Simulation summary

Crystal  Space group  Case  Functional  Remark  Formation energy [eV]
GeSi5  Cmc21  neutral Si-on-Ge antisite, 36-atom cell, Ge-rich  MACE-MPA-0 (machine-learned potential)  -  -0.17
Pb6SnSe7  I4/mmm  neutral Se vacancy (site 2 of 4), 28-atom cell, from the pure elements  WC  doubtful: it includes the strain energy of another functional's geometry  2.32
Si  C2/m  neutral single vacancy (site 4 of 4), 48-atom cell, from the pure elements  MACE-MPA-0 (machine-learned potential)  -  2.28
t-Se  -  neutral single vacancy, 27-atom cell, from the pure elements  PET-OMat-S+D3(BJ) (machine-learned potential)  -  1.18
HfZr2TiN4  Pmm2  neutral Zr vacancy (site 2 of 2), 32-atom cell, from the pure elements  PET-OMat-S (machine-learned potential)  -  2.96
3R-LaCuO2  -  neutral O vacancy, 32-atom cell, from the pure elements  r2SCAN  doubtful: it includes the strain energy of another functional's geometry  5.52
WMoSe4  P-6m2  neutral Mo antisite on the Se site (next to 3 W), 24-atom cell, from the pure elements  PBEsol  doubtful: it includes the strain energy of another functional's geometry  5.18
GaAlAs2  R3m  neutral interstitial Ga, 32-atom cell, from the pure elements  PBE  doubtful  2.83
Fe  I4/mmm  neutral C at an interstitial site, 32-atom cell, from the pure elements  PBE  -  0.28
ZrCoBi  F-43m  neutral Co vacancy, 48-atom cell, from the pure elements  PBE  -  1.56
Ge3SSeTe  P3m1  neutral Te-on-Se antisite, 24-atom cell, from the pure elements  PBEsol  -  0.45
Zn5SSe2Te2  Cm  neutral Zn vacancy (next to 4 Te), 30-atom cell, from the pure elements  PBEsol  -  1.58
Be4NiSi  F-43m  neutral Ni vacancy, 24-atom cell, from the pure elements  r2SCAN  doubtful: it includes the strain energy of another functional's geometry  2.31
Ge2PbC3  P3m1  neutral O at an interstitial site, 24-atom cell, from the pure elements  TPSS  doubtful: it includes the strain energy of another functional's geometry  -0.85
Au2InSnSb2  R3m  neutral Sb vacancy (10-fold site), 24-atom cell, from the pure elements  PET-OMat-S (machine-learned potential)  -  0.13
HgZnS2  R3m  neutral O at an interstitial site, 28-atom cell, from the pure elements  WC  doubtful: it includes the strain energy of another functional's geometry  -0.31
HfSnO4  P-421m  neutral Hf vacancy, 48-atom cell, from the pure elements  PBEsol  -  17.70
CuH2AsO4  Pna21  neutral H vacancy (site 2 of 2), 32-atom cell, from the pure elements  PBE  -  0.48
LiSbS3  R3c  neutral interstitial S, 30-atom cell, from the pure elements  r2SCAN  doubtful: it includes the strain energy of another functional's geometry  0.67
MgCd3Se2Te2  Pm  neutral Se vacancy (next to 4 Cd), 32-atom cell, from the pure elements  PBEsol  -  2.66
cubic Laves phase SrPd2  Fd-3m  neutral Sr vacancy, 24-atom cell, Pd-rich  LDA  doubtful: it includes the strain energy of another functional's geometry  0.70
LaMnSi  P4/nmm  neutral Si vacancy, 24-atom cell, from the pure elements  PBEsol  -  3.54
IrPdGe  P4/nmm  neutral Ir vacancy, 24-atom cell, from the pure elements  PBE  -  0.46
Pt3Pd2Ni3Si4  Pm  neutral Pt antisite on the Ni site (4-fold site), 24-atom cell, from the pure elements  r2SCAN  doubtful: it includes the strain energy of another functional's geometry  -0.38
4H-ZnS  P63mc  neutral Zn vacancy (site 1 of 2), under -1.5% of biaxial strain in the (0001) plane, 32-atom cell, Zn-rich  MACE-MPA-0 (machine-learned potential)  -  3.44
Sn3GeO8  Pmmm  neutral F at an interstitial site, 24-atom cell, from the pure elements  r2SCAN+rVV10  doubtful: it includes the strain energy of another functional's geometry  0.75
GeSi3O8  Cmmm  neutral Si vacancy (site 2 of 2), 24-atom cell, from the pure elements  revPBE+D3(BJ)  doubtful: it includes the strain energy of another functional's geometry  14.20
BiSb3S3Te3  Cm  neutral interstitial S, 30-atom cell, from the pure elements  r2SCAN+rVV10  doubtful: it includes the strain energy of another functional's geometry  0.97
Al2AsP  P-4m2  neutral Li at an interstitial site, 64-atom cell, from the pure elements  LDA  -  -0.04
ZnIn6GeN8  P3m1  neutral N vacancy (site 3 of 4), 32-atom cell, from the pure elements  PW91  doubtful: it includes the strain energy of another functional's geometry  1.06
NbWS2Se2  P-6m2  neutral W vacancy, 24-atom cell, from the pure elements  r2SCAN+rVV10  doubtful: it includes the strain energy of another functional's geometry  4.83
2H-MoS2  P63/mmc  neutral S vacancy, under +2.4% of biaxial strain in the (0001) plane, 24-atom cell, Mo-rich  PBE+D3(BJ)  -  2.06